Simulation summary

AgPtSr2N (P4/mmm, No. 123) by r²SCAN => E_form -0.58 eV/atom
Ga4MgSc5 (P4/mmm, No. 123) by r²SCAN => g(EF) 0.51 per eV per atom
Sc3Zn4Ge2 (P-62m) by r²SCAN => ε2^inter(3 eV) 18, ε2^inter(5 eV) 9.8
MnBaBr5 (C2/c, No. 15) by r2SCAN+U+rVV10 => average net Bader charge per Ba atom 1.62 e, average net Bader charge per Mn atom 1.41 e, average net Bader charge per Br atom -0.60 e
SnBa2Te3 (P-3m1, No. 164) by r2SCAN+rVV10 => elastic stiffness C11 59.7 GPa, elastic stiffness C12 17.4 GPa, elastic stiffness C13 29.1 GPa, elastic stiffness C33 53.9 GPa, elastic stiffness C44 31.8 GPa, elastic stiffness C14 14.5 GPa
Ti4GeSi3 (P21/m) by r²SCAN => average net Bader charge per Ti atom 1.26 e, average net Bader charge per Ge atom -1.29 e, average net Bader charge per Si atom -1.24 e
Cr2MnNiO6 (R3, No. 146) by r2SCAN+U => hole effective density of states (Nv) at 300 K 1.5e+21 cm⁻³, valence-band separation Ev1 − Ev2 within the VBM spin channel 0.01 eV, absolute energy difference between the majority- and minority-spin VBMs 0.75 eV
ZnAlB (P3m1) by r²SCAN => resistivity × MFP, worst axis 18.6 ×10⁻¹⁶ Ω m²
AuCo4La8 (C2/m, No. 12) by r²SCAN => NN La–Co separation 2.34 Å, NN Co–Au separation 2.75 Å
Ag3Cu2Sc3 (P-62m, No. 189) by r²SCAN => reflection dip wavelength λ_dip 720 nm, R_min at the reflectivity dip 52 %
CoMnSrAs2 (I-4m2, No. 119) by r²SCAN => calculated energy gap 0.00 eV
CdHgSeS (R3m, No. 160) by r2SCAN+rVV10 => hole effective mass in the ab plane 0.45 m0, effective mass of holes in the c direction 2.2 m0
PdCu2Si (I-4m2, No. 119) by r²SCAN => average net Bader charge per Cu atom 0.13 e, average net Bader charge per Pd atom -0.53 e, average net Bader charge per Si atom 0.27 e
Fe3Sc2Si5 (P4/mnc, No. 128) by r²SCAN => N_3d(EF) of Sc in states/(eV·Sc atom) 0.35, N_3d(EF) of Fe in states/(eV·Fe atom) 0.69, N_3p(EF) of Si in states/(eV·Si atom) 0.12
Fr2PCl5 (I4mm) by r2SCAN+rVV10 => hole effective mass in the ab plane 2.0 m0
Al2RuSc (P21/m, No. 11) by r²SCAN => resistivity × MFP, worst axis 25.6 ×10⁻¹⁶ Ω m²
CoLaPN (P4/nmm, No. 129) by r²SCAN (remark: metallic, and in good metals electrons carry most of the heat) => Pugh's ratio B/G 1.71, vl 6.47 km/s, transverse wave speed cT 3.71 km/s, average sound velocity 4.12 km/s, θD 503 K, minimum lattice contribution to the thermal conductivity 1.3 W/m·K
Hf2ZrNiPt2Al3 (Amm2) by r²SCAN => calculated band gap in the presence of spin-orbit coupling 0.00 eV
In2AuPtCa (P4/nmm, No. 129) by r²SCAN => reflectance at a wavelength of 450 nm 57 %, reflectance at a wavelength of 550 nm 71 %, reflectance at a wavelength of 633 nm 73 %, reflectance at a wavelength of 650 nm 75 %
BiAlO3 (R-3c) by r2SCAN + spin-orbit coupling => valence-band spin splitting 0.00 meV, linear-in-k valence-band spin-splitting parameter 0.00 eV Å, conduction-electron spin splitting 0.00 meV, CB spin-splitting coefficient α 0.00 eV Å
Ba6O5F (C2/m, No. 12) by r²SCAN => ε2^inter(0.5 eV) 0.72, ε2^inter(0.75 eV) 0.24, ε2^inter(1 eV) 0.14, ε2^inter(1.25 eV) 0.09, ε2^inter(1.5 eV) 0.07, ε2^inter(2 eV) 0.08
SrCa2Sn9 (P4/mmm) by r²SCAN => principal component of the electric field gradient at the strontium site 0.75 ×10²¹ V/m², ηQ(Sr) 0.00, size of the Sr NMR quadrupolar coupling CQ 5.54 MHz, maximum strontium nuclear quadrupole resonance (NQR) frequency 0.923 MHz, principal component of the electric field gradient at the calcium site -0.17 ×10²¹ V/m², ηQ(Ca) 0.00
KC4O3SF9 (P-1, No. 2) by r2SCAN+rVV10 shifted to the HSE06 gap => refractive index at 589 nm normal to the ab plane 1.47, refractive index at 589 nm for light polarized along b 1.48, real part of the refractive index at 589 nm with the electric field 3° off the a axis 1.50
SnZrO3 (R-3, No. 148) by r2SCAN+rVV10 shifted to the HSE06 gap => static index of refraction (electronic only) 2.12, high-frequency dielectric constant 4.51, 589 nm refractive index 2.22, Δn (long-wavelength limit) 0.142, optical anisotropy Δn (589 nm) 0.165, V-number 16